Sr4HfZrO8 (Cmmm); r2SCAN; volume per atom: 15.3 Å3/atom